Computed values

We ran HSE06-D3(BJ)//r2SCAN+rVV10 on a neutral Sn atom on Ga's site in clean GaAs(001)-c(4×4)β (1.28 nm² cell) (remark: r2SCAN+rVV10 missed its lab check; its electronic state is in doubt) and found that its segregation energy from the ninth atomic layer to the third atomic layer (negative if favourable) is -0.77 eV, its segregation energy from the ninth atomic layer to the fifth atomic layer (negative if favourable) is -0.37 eV and its segregation energy from the ninth atomic layer to the seventh atomic layer (negative if favourable) is -0.18 eV.